First-principles data

We ran scalar-relativistic r2SCAN on the isolated neutral Ga–Se diatomic system (lowest electronic state found, unrestricted calculation) and found that its expectation value of S² (0.25 Å apart) is 0.75, its expectation value of S² (0.3 Å apart) is 0.75, its expectation value of S² (0.35 Å apart) is 0.75, its expectation value of S² (0.4 Å apart) is 0.75, its expectation value of S² (0.45 Å apart) is 3.76 and its expectation value of S² (0.5 Å apart) is 0.75. We ran r2SCAN+rVV10 on the reaction HfCp(NMe2)3 → Hf(C5H5)(NMe2)2* + NMe2* (HfCp(NMe2)3 = (cyclopentadienyl)tris(dimethylamido)hafnium) at a full inhibitor layer of 1-octanethiol (bound by OctSH → C8H17S* + ½ H2; 6.1 per nm²), less one molecule per cell, on bare Cu(111) surface (cell footprint 1.48 nm²) (remark: not checked against measurements; a lower path may exist; a surface atom is drawn up, over an unknown barrier; an inhibitor lifts off the surface, over an unknown barrier; from a constrained structure, not a true saddle; includes a rearrangement of the surface; the inhibitors move aside, over an unknown barrier) and found that its transition-state energy (relative to the separated reactants) is 6.39 eV, its activation barrier (from the adsorbed state) is 6.96 eV and its shift of the transition-state energy by the inhibitor (inhibited less uninhibited surface, each at its best site) is 7.16 eV. When the reaction O-[C4H12NSi]* + HfI4 → O-HfI3* + [C4H12NSi]I at a full inhibitor layer of bis(dimethylamino)dimethylsilane (bound by SiMe2(NMe2)2 + H* → SiC4H12N* + C2H7N; 1.7 per nm²), less one molecule per cell, on a-HfO₂ with an OH site density of 6.7 sites/nm² (cell footprint 1.19 nm²) is calculated with r2SCAN+rVV10 (remark: one patch of a glass that a learned potential made), the Bader charge of the reacting O atom at the transition state is -1.28 e, the Bader charge of the reacting Si atom at the transition state is 2.82 e, the Bader charge of the reacting Hf atom at the transition state is 2.33 e and the Bader charge of the reacting I atom at the transition state is -0.59 e. When orthorhombic Cu₃Al [Pmmn, no. 59] (0.2 atomic percent excess copper, in the setting with a shorter than b) is calculated with r2SCAN + transition-state theory with r2SCAN vibrations (remark: this method missed its lab check on diffusion in compounds; leaves out a mechanism that could be faster; a lower path may exist), the Arrhenius activation energy at 300 °C of the net-transport (not tracer) diffusivity of Al (along b) is 2.45 eV, the log10 of the net-transport (not tracer) diffusivity of Al in cm²/s at 100 °C (along b) is -31.6, the log10 of the net-transport (not tracer) diffusivity of Al in cm²/s at 300 °C (along b) is -21.3, the log10 of the net-transport (not tracer) diffusivity of Al in cm²/s at 400 °C (along b) is -18.1, the prefactor of the net-transport (not tracer) diffusivity of Al (along b) is 2 cm²/s and the activation volume of the net-transport (not tracer) diffusivity of Al (along b) is 0.94 atomic volumes. When the gas-phase dissociative electron attachment e⁻ + VO(OiPr)2 → V(OiPr)2 + O⁻ is calculated with B2GP-PLYP-D3(BJ)//ωB97X-D3(BJ) (remark: not checked against measurements), the thermochemical threshold energy at 0 K is 4.97 eV. When interstitial Cu in B4C [Cm] (with the pure elements as reservoirs) is calculated with hybrid DFT (HSE06) (remark: a lower state may be missing; not checked against measurements), the formation energy with Fermi level in mid gap is 3.60 eV, the most stable charge with Fermi level in mid gap is 1 e, the formation energy with Fermi level at valence band top (charge +1) is 1.70 eV and the formation energy with Fermi level at valence band top (charge -1) is 7.64 eV. When a Pd dopant on a Sc site in cubic Al₃Sc [Pm3̄m, no. 221] is calculated with DFT (PBEsol) (remark: not checked against measurements), the formation energy relative to that of Pd's most stable site (extreme Al-rich limit, where a native defect costs no energy) is 0.00 eV, the formation energy relative to that of Pd's most stable site (extreme Sc-rich limit, where a native defect costs no energy) is 3.25 eV and the formation energy relative to that of Pd's most stable site (chemical potentials midway between their two extremes) is 1.56 eV. When the isolated neutral Cl–Pt diatomic system (zero of energy at infinitely separated atoms, lowest electronic state obtained) is calculated with scalar-relativistic MP2 (remark: not checked against measurements; lacks spin-orbit coupling, which matters here), the interaction energy (1.6 Å apart) is 3.292 eV, the interaction energy (1.8 Å apart) is -1.659 eV and the interaction energy (2 Å apart) is -3.126 eV. When one triplet O2 molecule in amorphous carbon-doped silicon oxide (SiCOH) with a methyl/Si molar ratio of two thirds (represented by Si₂₇C₁₈O₄₅H₅₄) (at the migration bottleneck of one glass model, centred 1.75 Å from the nearest atom before gas insertion, tightest contact 2.57 Å from guest O to host H) is calculated with r2SCAN on r2SCAN+rVV10 geometries (remark: not checked against measurements; the glass is a bond-switching model; the search can miss sites where the gas takes an electron or reacts; what the saddle joins is unconfirmed; the top is approximate, as no saddle converged), the barrier to permeation (highest point of the easiest path through the glass, relative to the free gas) is 0.11 eV and the barrier to diffusion (highest point of the easiest path through the glass, relative to the lowest site) is 0.21 eV. When gaseous 4-FC6H4NH2 (name: 4-fluoroaniline) is calculated with ωB97X-D3(BJ), the N-H bond length is 1.008 Å, the N-C bond length is 1.402 Å, the shortest C-C bond length is 1.390 Å, the longest C-C bond length is 1.403 Å, the C-H bond length is 1.094 Å and the C-F bond length is 1.356 Å. We ran LAK on r2SCAN geometries on a Zn atom (bonded to 4 O; 3.69 Å from the defect) at an O vacancy (charge +2; the missing O was bonded to 2 In, 1 Ga and 1 Zn; nearest metals In at 2.4 Å, In at 2.5 Å, Zn at 2.5 Å, Ga at 2.9 Å and Ga at 3.4 Å) in InGaZnO₄ quenched into the amorphous state at 3 K ps⁻¹ (remark: such values missed their lab check; a learned potential made the glass; the sign means little, as η is near 1) and found that its quadrupole coupling C_Q of ⁶⁷Zn is 34.5 MHz. When Gd/Ta co-doped tetragonal HfO₂ (P42/nmc) with 6.25% Gd and 6.25% Ta on the cation sites (stress-free, Hf₂₈Gd₂Ta₂O₆₄ SQS supercell, one configuration) is calculated with DFT (PBEsol) (remark: not checked against measurements; the tetragonal cell is distorted, and is tetragonal only on average; 4f levels left out), the computed band gap (counting any defect levels) is 3.9 eV. When adsorbed SiH₃Cl on the Ru/Si-terminated (110) surface of CsCl-type RuSi is calculated with r2SCAN+rVV10//rev-vdW-DF2 (remark: the same calculation in rev-vdW-DF2 missed its lab check on binding energies; some starts fell apart, so it may be short-lived), the harmonic free energy of adsorption at 10 Pa (200 °C) is -0.69 eV, the harmonic free energy of adsorption at 10 Pa (300 °C) is -0.45 eV and the harmonic free energy of adsorption at 10 Pa (400 °C) is -0.20 eV. When bis(tert-butylimido)bis(dimethylamido)molybdenum adsorbed on a full inhibitor layer of bis(dimethylamino)dimethylsilane (bound by SiMe2(NMe2)2 + H* → SiC4H12N* + C2H7N; 2.1 per nm²) on a-SiO₂ with an OH site density of 4.1 sites/nm² (cell footprint 1.45 nm²) is calculated with transition-state theory on optB88-vdW//r2SCAN+rVV10 (remark: not checked against measurements; one patch of a glass that a learned potential made; the slab has a lower form; with estimated vibrations), the log10 of the rate constant of molecular desorption in s⁻¹ (150 °C) is 7.4, the log10 of the rate constant of molecular desorption in s⁻¹ (250 °C) is 9.8 and the log10 of the rate constant of molecular desorption in s⁻¹ (350 °C) is 11.4. We ran DFT (PBEsol) on wurtzite GaN with Sb on 4.17% of the cation sites (stress-free, one quasi-random Ga46Sb2N48 cell, single domain) (remark: the same calculation in r2SCAN+rVV10 missed its lab check; functionals disagree widely) and found that its piezoelectric constant d33 is 0.8 pm/V and its piezoelectric constant d33,f of a clamped film (along c) is 0.30 pm/V. When a Si atom (bonded to 3 H and N, and to 2 Mo of the surface) of intact adsorbed trisilylamine on pristine Mo(110) (surface coverage 0.89 nm⁻²) is calculated with r2SCAN ΔSCF on r2SCAN+rVV10 geometries (remark: its lab check passed, but had no case like this; partly dissociated, with a bond stretched by over 18%; at best metastable, as a reacted form is lower), the core-level Si 2p3/2 binding energy (from the Fermi level, calibrated to one measured line) is 100.46 eV. We ran DFT (r2SCAN) on an As vacancy close to the interface between Al₂O₃ and the cation-terminated (001) surface of In₀.₅Ga₀.₅As (in In₀.₅Ga₀.₅As, 4.8 Å from Al₂O₃/In₀.₅Ga₀.₅As interface 2, lower cation-terminated In₀.₅Ga₀.₅As(001) face, site coordinated by 2 Ga and 2 In) (remark: one site in one model; the same calculation in HSE06 missed its lab check) and found that its effective correlation energy U (charge +2) is -0.57 eV, its effective correlation energy U (charge +1) is 1.15 eV and its effective correlation energy U (charge 0) is -0.19 eV. When SiCl4 adsorbed on bare W(110) (coverage 0.88 per nm², intact) is calculated with RPA@PBEsol//r2SCAN+rVV10 (remark: not checked against measurements; at best metastable, as a reacted form is lower in r2SCAN+rVV10), the adsorption energy (negative if bound) is -0.40 eV. We ran r2SCAN+rVV10 on the removal of one surface atom as GeI4(g) on H-terminated Ge(111) (one H per top Ge atom) with 7.2 H per nm² replaced by I (simulation cell with a 1.25 nm² cross-section parallel to the surface) (remark: not checked against measurements; an upper bound) and found that its removal energy (at the easiest site found, with any ligands taken from the surface) is 4.99 eV. We ran dielectric-dependent range-separated hybrid r2SCAN on Ru_W with an adjacent S vacancy in freestanding single-layer 2H-WS₂ and found that its most stable charge with Fermi level in mid gap is 0.00 e, its highest stable charge is 1 e and its lowest stable charge is -1 e. We ran LAK on r2SCAN geometries on an O atom (bonded to 4 In at 2.13 to 2.26 Å) in amorphous ternary oxide containing indium and zinc in a mole ratio of 2 to 1 (pristine structure from quench run 1) (remark: such values missed their lab check; a learned potential made the glass) and found that its quadrupole coupling C_Q of ¹⁷O is 1.12 MHz. We ran r2SCAN+rVV10 on the ligand transfer F* + SiCl4 → Cl* + SiFCl3, which hands Cl to a top Hf atom (originally bonded to 6 F) on amorphous HfF₄ (simulation cell with a 1.39 nm² cross-section parallel to the surface) (remark: not checked against measurements; one site of one small amorphous model) and found that its adsorption energy before reaction (negative if bound) is -0.52 eV, its reaction energy (from the separated reactants to the separated products) is -0.36 eV, its reaction energy (from the separated reactants to the adsorbed products, before desorption) is -0.83 eV and its desorption energy of the gaseous product is 0.47 eV. When gaseous As(SH) (name: (sulfanyl)arsenic) is calculated with ωB97M-V//ωB97X-D3(BJ), the As 4p share of the extra electron's orbital in the relaxed anion is 94 % and the root-mean-square radius of the extra electron's orbital in the relaxed anion is 1.8 Å. We ran r2SCAN+rVV10 on the reaction SiMe3(NMe2) → C5H14NSi* + H* (by C-H scission; SiMe3(NMe2) = (dimethylamino)trimethylsilane) on bare Ir(111) surface (cell footprint 1.02 nm²) and found that its Bader charge of the reacting C atom at the transition state is -0.91 e and its Bader charge of the reacting H atom at the transition state is 0.08 e.